{"compound": "CuPt-ordered AlGaAs2", "system": "[0001] axis strained uniaxially by +0.75%", "method": "PBE", "effective mass of electrons [m0]": 0.05}
{"compound": "rhombohedral Gd2SeP", "space_group": "R-3m, rhombohedral", "system": "+1% biaxial strain parallel to (0001)", "method": "r²SCAN", "remark": "doubtful", "electronic density of states near the Fermi level (within about 0.2 eV) [states/eV per atom]": 0.366}